With DFT (PBEsol), we obtain for Pd14ScZn (space group P4/mmm) a DOS within ~0.4 eV of E_F of 1.073 states/eV per atom, a VRH shear modulus G of 59.09 GPa, a VRH Young's modulus of 160.6 GPa, a second-order elastic constant C11 of 292.0 GPa, a second-order elastic constant C12 of 113.5 GPa and a second-order elastic constant C13 of 165.0 GPa.